DFT results

DFT (PBE) run on K2TaNbO6 (space group Fm-3m), Na substituting for K, 1 in 6 finished: substitutional energy = 0.1 eV
WC run on rhombohedral ordered Sn₀.₂₅Ge₀.₇₅ (space group R3m) finished: D(E) averaged from about 0.4 eV below to about 0.4 eV above EF = 0.071 states/eV per atom
PBE+D3(BJ) run on Li2GeO3 (space group Cmc21), (100) surface, 14.5 Å film (remark: doubtful: it includes the strain energy of another functional's geometry) finished: surface energy = 0.9 J/m^2
DFT (PBEsol) run on tetragonal MoGeSi (space group I4mm), (100)-oriented surface, film thickness 4.9 Å (remark: doubtful: it includes the strain energy of another functional's geometry) finished: surface energy = 2.4 J/m^2